DFT results

According to DFT (r2SCAN), FeMn<sub>2</sub>Ge<sub>3</sub> [No. 65] (face: (1 1 0), element: Ge) has a minimum surface energy among terminations of the (110) plane of 1.23 J/m², a Φ_(110) (most stable termination) of 4.55 eV and a percentage of Ge in a plan view of the (110) surface of 74 %.
At the DFT (r2SCAN) level, GaPt<sub>3</sub>Sc<sub>4</sub> [No. 166] (face: (1 1 0)) shows a minimum surface energy among terminations of the (110) plane of 1.23 J/m² and a Φ_(110) (most stable termination) of 3.75 eV.